{"formula": "pristine W(110)", "case": "surface W atom (bonded to H and 10 W, and to 2 B of the adsorbate; 0.1 Å above the adsorbate-free surface's top heavy atom) beside reacted B2H6 (split into BH3 (on W), BH2 (on W) and H (on W)), adsorbed at an areal density of 0.88/nm²", "xc": "PBEsol ΔSCF on r2SCAN+rVV10 geometries", "remark": "its lab check passed, but had no case like this; other products may be lower", "binding energy E_b of the tungsten 4f7/2 level with respect to the Fermi energy after calibration to one experimental line [eV]": 31.36, "W 4f7/2 chemical shift referenced to the substrate's own W 4f7/2 line [eV]": -0.03}
{"formula": "freestanding 1T-PtS2 monolayer with one Sb adatom", "xc": "hybrid DFT (HSE06)", "remark": "not checked against measurements", "binding energy of the free neutral atom to the sheet (positive if bound) [eV]": 0.73}
{"formula": "a-InGaZnO (In:Ga:Zn = 3:2:1)", "case": "O atom (bonded to 2 In, 1 Ga and 1 Zn; 3.86 Å from the defect) at interstitial H (charge -1; as H on metal; nearest metals In at 1.7 Å, In at 2.0 Å, Ga at 2.6 Å, Ga at 2.7 Å and Ga at 3.5 Å)", "xc": "HSE06 on r2SCAN geometries", "remark": "such values missed their lab check; a learned potential made the glass; usually not the lowest form at this charge", "¹⁷O quadrupolar coupling constant C_Q [MHz]": -2.24}
{"formula": "zinc-blende InSb", "case": "point defect P_i", "xc": "hybrid DFT (HSE06)", "nearest-neighbour P–In distance, charge state +1 [Å]": 2.46}
{"formula": "4H-SiC", "case": "nearest-neighbor N_C–N_i pair, polytype 4H, defect charge 0, C position with 4-fold Si coordination at 1.88-1.90 Å", "xc": "DFT (r2SCAN)", "remark": "such values missed their lab check", "carbon 1s initial-state chemical shift in binding energy, referenced to the perfect host and averaged over the 2 atoms in the highest-valued of 4 distinct sets located 3.2 Å from the centre of the defect [eV]": -0.11}
{"formula": "amorphous Al2O3 with 7.2×10¹⁴ OH/cm²", "case": "Mo(CO)6 adsorbed on a full inhibitor layer of (dimethylamino)trimethylsilane (bound by SiMe3(NMe2) + H* → SiC3H9* + C2H7N; 2.7 per nm²), supercell area of 1.11 nm²", "xc": "transition-state theory on optB88-vdW//r2SCAN+rVV10", "remark": "not checked against measurements; one patch of a glass that a learned potential made; the slab has a lower form; with estimated vibrations", "Arrhenius activation energy E_a,des for desorption of the intact molecule, T = 250 °C [eV]": 0.71, "log10[k_des,mol (s⁻¹)] at 150 °C": 7.9, "log10[k_des,mol (s⁻¹)] at 250 °C": 9.6, "log10[k_des,mol (s⁻¹)] at 350 °C": 10.6}
{"formula": "amorphous Al2O3 on amorphous InGa3Zn2O8", "case": "Zn atom (bonded to 4 O at 1.89 to 2.19 Å; 2.9 Å from the defect's centre; 0.4 Å into the amorphous InGa3Zn2O8 from the interface) at an O vacancy with added 2 H (charge +4; 1.1 Å into the amorphous Al2O3 from the interface) in a stack", "xc": "r2SCAN ΔSCF on HSE06 geometries", "remark": "atoms' shifts narrowly missed their lab check; one small model of the interface; includes a wider rearrangement of the stack; atoms move off their sites; the passivant doesn't stay bonded at the defect", "Zn 2p binding energy shift relative to the average inside the defect-free amorphous InGa3Zn2O8 [eV]": 1.89}
{"formula": "Si-doped t-Hf0.5Zr0.5O2 (P42/nmc) with 6.25% cation substitution and 3.12% of O sites vacant, the vacancies left uncompensated", "case": "relaxed lattice parameters and positions (zero stress), one Hf15Zr15Si2O62 SQS, no configurational averaging", "xc": "hybrid DFT (HSE06)", "remark": "not checked against measurements; the tetragonal cell is distorted, and is tetragonal only on average", "pseudocubic short-axis length [Å]": 5.057, "length of the middle pseudocubic axis [Å]": 5.066, "longest cell edge in the pseudocubic setting [Å]": 5.193}